compound & space group & method & result & measured \\
\hline
Fe$_6$CoNiB$_8$ & #6 & PBEsol & mass density 7.269 g/cm³; avg. NN distance r$_{NN}$ 1.949 Å; lattice parameter a 3.940 Å; lattice constant b 2.952 Å; unit-cell edge length c 10.59 Å; β angle of the conventional unit cell 90.45 deg & - \\
Al2TeSe & P-6m2 & PBE+D3(BJ) & mass density 3.933 g/cm³; avg. NN distance r$_{NN}$ 2.547 Å; lattice parameter a 3.901 Å; unit-cell edge length c 16.69 Å; average distance from Al to its 4 nearest neighbors 2.564 Å & - \\
Mg$_2$SnSiO$_6$ & #146 & PBE & mass density 4.702 g/cm³; avg. NN distance r$_{NN}$ 1.898 Å; lattice parameter a 5.086 Å; unit-cell edge length c 13.78 Å; average distance from Si to its 6 nearest neighbors 1.839 Å; average distance from Sn to its 6 nearest neighbors 2.090 Å & - \\
SnAl2GeO6 & R3 & PBEsol & mass density 5.530 g/cm³; avg. NN distance r$_{NN}$ 1.939 Å; lattice parameter a 5.103 Å; unit-cell edge length c 13.63 Å; average distance from Al to its 6 nearest neighbors 1.958 Å & - \\
Al3BN4 & P-6m2 & rVV10 & mass density 2.456 g/cm³; avg. NN distance r$_{NN}$ 1.746 Å; lattice parameter a 3.024 Å; unit-cell edge length c 12.62 Å; average distance from B to its 3 nearest neighbors 1.746 Å; average distance from Al to its 3 nearest neighbors 1.746 Å & - \\
V$_2$FeCoPd$_6$Ni$_6$ & #121 & PBEsol & mass density 10.09 g/cm³; avg. NN distance r$_{NN}$ 2.563 Å; lattice parameter a 5.205 Å; unit-cell edge length c 14.67 Å; average distance from Fe to its 12 nearest neighbors 2.574 Å; average distance from Co to its 12 nearest neighbors 2.570 Å & - \\
Cs$_2$SnPbI$_6$ & #31 & PBE & mass density 4.692 g/cm³; avg. NN distance r$_{NN}$ 3.338 Å; lattice parameter a 4.854 Å; lattice constant b 10.89 Å; unit-cell edge length c 18.12 Å; average distance from Pb to its 6 nearest neighbors 3.285 Å & - \\
MgCd5O6 & C2 & PBEsol & mass density 6.106 g/cm³; avg. NN distance r$_{NN}$ 2.103 Å; lattice parameter a 11.12 Å; lattice constant b 4.990 Å; unit-cell edge length c 7.043 Å; β angle of the conventional unit cell 108.2 deg & - \\
FeNi$_3$ & #225 & PBEsol & mass density 9.016 g/cm³; avg. NN distance r$_{NN}$ 2.403 Å; lattice parameter a 5.549 Å; average distance from Fe to its 8 nearest neighbors 2.403 Å; average distance from Ni to its 8 nearest neighbors 2.403 Å & - \\
body-centered tetragonal In & - & PBE & mass density 7.038 g/cm³; avg. NN distance r$_{NN}$ 3.344 Å & density 7.31 g/cm³ (A6, 298 K) \\
ordered InSe$_{0.5}$S$_{0.5}$ & #31 & PBEsol & mass density 5.827 g/cm³; avg. NN distance r$_{NN}$ 2.564 Å; average distance from S to its 3 nearest neighbors 2.566 Å; average distance from Se to its 3 nearest neighbors 2.665 Å & - \\
ordered Si$_{0.125}$Ge$_{0.875}$ & #215 & PBE & mass density 4.740 g/cm³; avg. NN distance r$_{NN}$ 2.465 Å; lattice parameter a 5.728 Å; average distance from Ge to its 4 nearest neighbors 2.485 Å; average distance from Si to its 4 nearest neighbors 2.450 Å & - \\
Pb$_2$SnGeCl$_8$ & #6 & PBE & mass density 4.058 g/cm³; avg. NN distance r$_{NN}$ 2.695 Å; lattice parameter a 7.957 Å; lattice constant b 4.290 Å; β angle of the conventional unit cell 90.00 deg; average distance from Sn to its 7 nearest neighbors 3.087 Å & - \\
Pt3ZnS5O & Amm2 & PBE & mass density 7.537 g/cm³; avg. NN distance r$_{NN}$ 2.248 Å; lattice parameter a 3.622 Å; lattice constant b 8.174 Å; unit-cell edge length c 12.30 Å; average distance from O to its 3 nearest neighbors 2.124 Å & - \\
KInSe$_2$ & #122 & PBE & mass density 3.757 g/cm³; avg. NN distance r$_{NN}$ 2.792 Å; lattice parameter a 7.565 Å; unit-cell edge length c 9.636 Å; average distance from K to its 4 nearest neighbors 3.300 Å & - \\
SnGeSi$_4$O$_{12}$ & #5 & PBE & mass density 3.214 g/cm³; avg. NN distance r$_{NN}$ 1.657 Å; lattice parameter a 14.41 Å; lattice constant b 4.981 Å; unit-cell edge length c 9.121 Å; β angle of the conventional unit cell 128.5 deg & - \\
ZrPbGeSiO8 & I-4 & PBEsol & mass density 6.912 g/cm³; avg. NN distance r$_{NN}$ 1.796 Å; lattice parameter a 4.825 Å; unit-cell edge length c 10.88 Å; average distance from Zr to its 8 nearest neighbors 2.203 Å; average distance from Pb to its 8 nearest neighbors 2.294 Å & - \\
ordered Sn$_{1.5}$Ge$_{1.5}$N$_4$ & #6 & PBEsol & mass density 5.661 g/cm³; avg. NN distance r$_{NN}$ 1.894 Å; lattice parameter a 8.396 Å; lattice constant b 3.248 Å; unit-cell edge length c 8.426 Å; β angle of the conventional unit cell 118.9 deg & - \\
ordered Si$_{0.5}$Ge$_{2.5}$N$_4$ & #82 & PBEsol & mass density 5.426 g/cm³; avg. NN distance r$_{NN}$ 1.807 Å; lattice parameter a 6.773 Å; unit-cell edge length c 6.715 Å; average distance from Si to its 4 nearest neighbors 1.756 Å; average distance from Ge to its 4 nearest neighbors 1.847 Å & - \\
Tl6TaNbSe8 & P-43m & PBE & mass density 6.776 g/cm³; avg. NN distance r$_{NN}$ 2.745 Å; lattice parameter a 8.054 Å; average distance from Nb to its 4 nearest neighbors 2.419 Å; average distance from Ta to its 4 nearest neighbors 2.417 Å & - \\
InGa4AsP4 & I-4 & PBEsol & mass density 4.566 g/cm³; avg. NN distance r$_{NN}$ 2.382 Å; lattice parameter a 8.796 Å; unit-cell edge length c 5.571 Å; average distance from As to its 4 nearest neighbors 2.450 Å; average distance from P to its 4 nearest neighbors 2.402 Å & - \\
Zn$_6$P$_3$BrCl$_2$ & #157 & PBE+D3(BJ) & mass density 3.894 g/cm³; avg. NN distance r$_{NN}$ 2.346 Å; lattice parameter a 6.862 Å; unit-cell edge length c 6.652 Å; average distance from Br to its 3 nearest neighbors 2.663 Å; average distance from Cl to its 3 nearest neighbors 2.544 Å & - \\
B1 ScN & - & PBE & mass density 4.247 g/cm³; avg. NN distance r$_{NN}$ 2.259 Å; average distance from N to its 6 nearest neighbors 2.259 Å & density 4.21 g/cm³ (cubic, theoretical (fully dense) density) \\
Mg$_3$Al$_2$S$_6$ & #58 & PBE & mass density 2.322 g/cm³; avg. NN distance r$_{NN}$ 2.321 Å; lattice parameter a 6.088 Å; lattice constant b 6.704 Å; unit-cell edge length c 11.19 Å; average distance from Al to its 3 nearest neighbors 2.237 Å & - \\